First-principles data

1. FeMn3Hf2 (R-3m): r2SCAN meta-GGA density of states at the Fermi level with spin-orbit coupling 0.86 per eV per atom, cohesive energy including spin-orbit coupling 4.53 eV/atom
2. Cr2TaS6 (C2/m): r²SCAN+rVV10 DOS(E_F) 0.30 per eV per atom